Computed values

compound  method  Δ_rH(298 K) [kJ/mol]
gas-phase proton-transfer reaction InH2Cl + H2 → InH3 + HCl  PBE0-D3(BJ)//ωB97X-D3(BJ)  111.7